Task: estimate the HSE06 result for Zr2CdN (zirconium cadmium nitride) in Cmcm.
Answer: density of states N(E) averaged over approximately EF ± 0.2 eV 0.359 states/eV per atom

Q: What does PBEsol give for Ca2Ir2GaSi (calcium iridium gallium silicide) in P4mm?
A: The density of states N(E) averaged over approximately EF ± 0.2 eV is 0.464 states/eV per atom, the polycrystalline shear modulus in the Voigt-Reuss-Hill approximation is 50.86 GPa, the Hill-averaged Young's modulus is 124.9 GPa, the c11 is 189.0 GPa, the c12 is 59.04 GPa and the c13 is 39.50 GPa.

Task: estimate the r2SCAN-L result for Pd4CuGaAs (palladium copper gallium arsenide) in P4/mmm (remark: doubtful).
Answer: density of states N(E) averaged over approximately EF ± 0.2 eV 0.503 states/eV per atom

Task: estimate the r2SCAN result for Ta2Nb4C3 (tantalum niobium carbide) in P-3m1.
Answer: density of states N(E) averaged over approximately EF ± 0.2 eV 0.249 states/eV per atom

Q: What does SCAN give for the Ca-In-Al compound Ca3In2Al in P4/mmm?
A: The density of states N(E) averaged over approximately EF ± 0.2 eV is 0.456 states/eV per atom.

Task: estimate the LDA result for the Nb-Ti-Ru compound NbTi2Ru3 in P4/mmm.
Answer: density of states N(E) averaged over approximately EF ± 0.2 eV 0.648 states/eV per atom

Q: What does r2SCAN give for B1 niobium carbide?
A: The density of states N(E) averaged over approximately EF ± 0.2 eV is 0.352 states/eV per atom and the Fermi velocity averaged over the Fermi surface is 8.438 10⁵ m/s.

Task: estimate the HSE06 result for Sc2BiO2 (scandium bismuth oxide) in I4/mmm.
Answer: density of states N(E) averaged over approximately EF ± 0.2 eV 0.091 states/eV per atom

Task: estimate the vdW-DF3-opt2 result for YPdZnSi2 in I-4m2.
Answer: density of states N(E) averaged over approximately EF ± 0.2 eV 0.205 states/eV per atom

Q: What does HISS+SOC give for the V-Pd-Au compound VPd2Au in P4/mmm (-0.75% [100] uniaxial strain)?
A: The density of states N(E) averaged over approximately EF ± 0.2 eV is 0.424 states/eV per atom, the Fermi velocity averaged over the Fermi surface is 6.529 10⁵ m/s, the E_strained − E_unstrained is 0.308 meV atom⁻¹ and the uniaxial stress (tension positive) is -1.163 GPa.

Task: estimate the r2SCAN+SOC result for CuZnGe (copper zinc germanide) in F-43m.
Answer: density of states N(E) averaged over approximately EF ± 0.2 eV 0.290 states/eV per atom and Fermi velocity averaged over the Fermi surface 11.21 10⁵ m/s

Q: What does r2SCAN give for Ti4MoAl in P4/mmm (on the lattice of V4MoAl)?
A: The density of states N(E) averaged over approximately EF ± 0.2 eV is 1.050 states/eV per atom, the intraband plasma frequency ωp (isotropic average) is 5.102 eV, the basal-plane Drude plasma energy ħω_p is 6.082 eV, the ρ0λ averaged over transport directions is 7.268 10⁻¹⁶ Ω m², the bulk resistivity × MFP, basal plane is 5.200 10⁻¹⁶ Ω m² and the bulk resistivity × MFP, c direction is 35.48 10⁻¹⁶ Ω m².